{"formula": "gaseous As(SH)3", "case": "name: tris(sulfanyl)arsine", "xc": "B2GP-PLYP-D3(BJ)//ωB97X-D3(BJ)", "remark": "not checked against measurements", "vertical ionisation energy (VIE) [eV]": 8.88, "adiabatic ionization potential [eV]": 8.70, "EA_ad [eV]": 0.92, "vertical detachment energy (VDE) of the anion [eV]": 2.58}
{"formula": "TaC", "sg": "Fm-3m", "case": "Si_Ta, chemical potentials bounded by the elemental phases or spontaneous vacancy formation, competing compounds not considered", "xc": "optB86b-vdW on r2SCAN geometries", "remark": "not checked against measurements", "Si impurity formation energy in the Ta-rich limit, referenced to bulk Si [eV]": 2.58, "Si impurity formation energy in the C-rich limit, referenced to bulk Si [eV]": 1.98}
{"formula": "YAu2Si2", "sg": "I4/mmm", "xc": "r2SCAN", "remark": "not checked against measurements", "square of the intraband plasma energy along the a axis [eV²]": 25.4, "(ħω_p,c)² [eV²]": 24.9}
{"formula": "H-terminated Si(111) (one H per top-layer Si atom)", "case": "Hf atom (in C9H24HfN3; bonded to 3 N, and to Si of the surface) of the adsorbed product of the step Si-H* + Hf(NEtMe)4 → Si-Hf(NEtMe)3* + HNEtMe, areal coverage of 0.87 per square nanometer", "xc": "r2SCAN+rVV10", "remark": "the product may have lower forms", "r(Hf-N) [angstrom]": 2.01, "Hf–Si bond length to the surface [angstrom]": 2.83, "height along the surface normal, measured from the adsorbate-free slab's topmost heavy atom [angstrom]": 3.1}
{"formula": "Ir(111), with a quarter layer of O in fcc hollows (2×2)", "case": "reaction RuCp2 → C10H9Ru* + H* (dissociative adsorption), 1.02 nm² surface cell", "xc": "r2SCAN+rVV10", "remark": "this method missed its lab check on barriers; a higher saddle may lie on the way; the saddle covers only a later part of the step", "Ea from the start of the path [eV]": 0.02, "saddle-point energy relative to the separated reactants [eV]": -1.26, "reverse barrier height Eb,rev [eV]": 0.05, "Ea,overall (largest energy increase from any state to a later one) [eV]": 0.02}
{"formula": "dissociative attachment of a free electron to SF2Cl (gas phase, products SFCl⁻ and F)", "xc": "ωB97M-V//ωB97X-D3(BJ)", "remark": "not checked against measurements", "0 K thermochemical threshold energy [eV]": 0.36}
{"formula": "β-Si3N4(0001) surface with 6.0 NH2 and 6.0 NH groups per nm²", "case": "C atom (in CH5AlN; bonded to 3 H and Al) of the adsorbed product of the step N-AlMe2* + NH3 → N-AlMe(NH2)* + CH4 (earlier: AlMe3 monomer binds at N-H and loses Me as CH4), areal coverage of 0.67 per square nanometer", "xc": "r2SCAN+rVV10", "remark": "the product may have lower forms", "r(C-H) [angstrom]": 1.10, "r(C-Al) [angstrom]": 2.00, "height along the surface normal, measured from the adsorbate-free slab's topmost heavy atom [angstrom]": 1.9}
{"formula": "(111)-oriented SrTiO3/SrHfO3 perovskite superlattice", "case": "period of 1 + 3 cation planes, relaxed to zero stress", "xc": "r2SCAN+rVV10", "remark": "not checked against measurements", "energy with respect to 0.25 SrTiO3 + 0.75 SrHfO3 in their perovskite phases [meV per formula unit]": 54.0}
{"formula": "amorphous In-Ga-Zn oxide (In:Ga:Zn = 2:3:1)", "case": "Ga atom (bonded to 5 O; 3.81 Å from the defect) at interstitial H (charge -1; as a hydroxyl; nearest metals Ga at 2.3 Å, Ga at 2.4 Å, Ga at 2.5 Å, In at 2.5 Å and In at 2.8 Å)", "xc": "LAK on r2SCAN geometries", "remark": "such values missed their lab check; a learned potential made the glass; it may ionize in a larger cell; metals trap two of the electrons, and in HSE06 such forms are almost never as stable as charge +1", "quadrupole interaction constant C_Q of the ⁷¹Ga nucleus [MHz]": 15.3}
{"formula": "dissociation of adsorbed AlI into adsorbed Al and adsorbed I on Al/Ir-terminated IrAl(110)", "xc": "rev-vdW-DF2", "remark": "this method missed its lab check", "ETS − EIS, with the adsorbed reactant as initial state [eV]": 0.58, "transition-state energy referenced to the vapour-phase reactant [eV]": -2.82}
{"formula": "Mo", "sg": "Im-3m", "case": "free-standing 0.67 nm thick (110) film, thickness: 3 atomic layers, adsorbate: N (ordered, top side only), coverage: 7.1 atoms/nm²", "xc": "r2SCAN", "remark": "not checked against measurements", "surface binding energy per adsorbed N atom with respect to ½ N2 (negative if favourable, not ZPE-corrected) [eV]": -1.73}
{"formula": "monoclinic HfO2", "sg": "P21/c", "case": "C_O, charge -1, spin 1/2, on the O site with 4 Hf at a mean 2.20 Å, about C1 symmetry, nucleus: Hf with 6 O at 2.05 to 2.29 Å and 1 C at 2.18 Å, 2.18 Å from the atom with the most spin", "xc": "PBEsol on HSE06 geometries", "remark": "this charge is never the stable one; the isotropic part lacks core polarization", "A_iso(¹⁷⁷Hf) [MHz]": 33.2, "dipolar ¹⁷⁷Hf hyperfine coupling constant T (A∥ = a_iso + 2T) [MHz]": 5.22}
{"formula": "neutral Ar atom interacting with a neutral Cs atom in vacuum", "case": "head-on approach along the lowest potential curve found, at the stated c.m. energy", "xc": "scalar-relativistic r2SCAN", "remark": "not checked against measurements", "distance of closest approach at 1000 eV [angstrom]": 0.601, "distance of closest approach at 3000 eV [angstrom]": 0.4077}
{"formula": "gas-phase reaction LaCl2(OSiMe3) → LaCl2 + OSiMe3", "xc": "a collision-limit estimate on CCSD(T)//PBE0-D3(BJ)", "remark": "not checked against measurements", "log10 k∞ (s⁻¹), upper bound, 200 °C": -43.4, "log10 k∞ (s⁻¹), upper bound, 300 °C": -32.5, "log10 k∞ (s⁻¹), upper bound, 400 °C": -24.8}
{"formula": "an isolated pair of neutral Te and Pb atoms", "case": "lowest electronic state found, relative to the separate atoms", "xc": "scalar-relativistic LDA", "remark": "not checked against measurements", "interatomic potential at 0.9 Å [eV]": 581.3, "interatomic potential at 1 Å [eV]": 367.6, "interatomic potential at 1.1 Å [eV]": 234.0}
{"formula": "clean amorphous InGaZnO4 with adsorbed AlCl3", "case": "intact molecule, surface coverage 0.86 nm^-2", "xc": "ωB97M-V//r2SCAN+rVV10", "remark": "not checked against measurements; one small patch, and a learned potential made the glass; counts from the monomer, though the vapour can be largely dimers", "Ead (negative values indicate attraction to the surface) [eV]": -3.98}
{"formula": "bare α-Al2O3(0001)", "case": "surface Al atom (bonded to 3 O, and to Cl of the adsorbate; 0.2 Å above the adsorbate-free surface's top heavy atom; one of 2 alike) beside intact adsorbed Si2Cl6, coverage 0.73 per nm²", "xc": "PBEsol ΔSCF on r2SCAN+rVV10 geometries", "remark": "its lab check passed, but had no case like this; its calibration, in a metal, may not carry over; at best metastable, as a reacted form is lower", "BE(Al 2p3/2) relative to E_vac of the surface prior to adsorption (single-line experimental calibration) [eV]": 78.68}
{"formula": "neutral THF loss from gaseous SnCl4(thf) upon electron attachment to give SnCl4⁻", "case": "thf: tetrahydrofuran", "xc": "B2GP-PLYP-D3(BJ)//ωB97X-D3(BJ)", "remark": "not checked against measurements", "0 K thermochemical threshold energy [eV]": -1.85}
{"formula": "the gas-phase dissociative ionization e⁻ + Ni(C2H4)(CO) → Ni(C2H4)⁺ + CO + 2 e⁻", "xc": "r2SCAN-D4//ωB97X-D3(BJ)", "remark": "not checked against measurements", "0 K thermochemical threshold energy [eV]": 9.52}
{"formula": "In-Ga-Zn oxide (amorphous, 2:1:1 metal atomic ratio)", "case": "O atom (of those within 4 Å) whose 1s level changes most at an O vacancy (charge 0)", "xc": "HSE06 ΔSCF on r2SCAN geometries", "remark": "not checked against measurements; a learned potential made the glass; some sites may ionize in a larger cell; some sites include a lasting rearrangement of the glass", "ΔEB(O 1s) averaged over the 4 sites with a first coordination shell of 2 In and 1 Zn, measured from the mean O value in the film without defects [eV]": -0.51}
{"formula": "cubic In2O3", "case": "Cu_In, global-minimum configuration found for each charge state", "xc": "r2SCAN", "remark": "the supercell may bias an open shell's anisotropy; not checked against measurements", "P_min (q = 0), lowest principal value of the elastic dipole tensor Pij (P > 0 for expansion) [eV]": -9.3, "second-largest principal component of the elastic dipole tensor for charge state 0 (positive if the defect expands the lattice) [eV]": -9.3, "maximum eigenvalue of the elastic dipole tensor Pij for q = 0 (positive = expansive) [eV]": -7.8}
{"formula": "the gas-phase reaction SbH3 + HF → SbH2F + H2", "xc": "transition-state theory on PBE0-D3(BJ)", "remark": "not checked against measurements; the barrier from the reactants' complex may be much higher", "log10 of the pseudo-first-order rate constant in s⁻¹ at 100 Pa of co-reactant and 200 °C": -11.3, "log10 of the pseudo-first-order rate constant in s⁻¹ at 100 Pa of co-reactant and 300 °C": -8.6, "log10 of the pseudo-first-order rate constant in s⁻¹ at 100 Pa of co-reactant and 400 °C": -6.7}
{"formula": "an isolated pair of neutral Ti and Zn atoms", "case": "lowest electronic state found, head-on collision, by centre-of-mass energy", "xc": "scalar-relativistic CCSD(T)", "remark": "not checked against measurements", "distance of closest approach at 1 eV [angstrom]": 2.232, "distance of closest approach at 3 eV [angstrom]": 1.903, "distance of closest approach at 10 eV [angstrom]": 1.556, "distance of closest approach at 30 eV [angstrom]": 1.257, "distance of closest approach at 100 eV [angstrom]": 0.968, "distance of closest approach at 300 eV [angstrom]": 0.728}
{"formula": "PtSi", "sg": "Pnma", "case": "slip by [001] on (010), between atomic planes 1.80 Å apart, axes b < a < c", "xc": "LDA on r2SCAN geometries", "remark": "not checked against measurements", "unstable stacking-fault energy, relaxed only along the normal [mJ/m²]": 1669}